First-principles data

Task: estimate the ωB97M-V/SMD//B3LYP-D4 result for TS2 of the aqueous In(OH)2(H2O)-PH2 + H2O reaction (In–P cleavage, cluster model of InP) (4 further explicit waters, in pure water, hydrolysis; at this point: In-P breaks).
Answer: Wiberg index of the scissile In–P bond to the leaving group 0.14, IAO partial charge of the central In 1.54 e and IAO charge q(P) of the leaving atom 0.09 e

Task: estimate the ωB97M-V/SMD//B3LYP-D4 result for In(OH)2(H2O)-PH2 (InP cluster model) + H2O at TS1 of aqueous In-P bond cleavage (6 further explicit waters, in pure water, hydrolysis; at this point: H transfer).
Answer: Wiberg index of the scissile In–P bond to the leaving group 0.72, IAO partial charge of the central In 1.44 e and IAO charge q(P) of the leaving atom -0.02 e

Task: estimate the ωB97M-V/SMD//B3LYP-D4 result for the aqueous-phase intermediate in acid hydrolysis of the In-P bond of cluster In(OH)2(H2O)-PH2 (InP model) with H3O⁺ (3 further explicit waters, etchant at 1 mol/L, hydrolysis; at this point: with the bond whole and no new group other than water on the metal).
Answer: Wiberg index of the scissile In–P bond to the leaving group 0.48